Simulation summary

At the ωB97M-V//PBE0-D3(BJ) level, the gas-phase reaction AlMeCl2(thf) → AlMeCl2 + THF (thf: tetrahydrofuran) (remark: this method missed its lab check) shows a reaction free energy at 500 K and 1 bar of 42 kJ/mol and a reaction free energy at 700 K and 1 bar of 6 kJ/mol.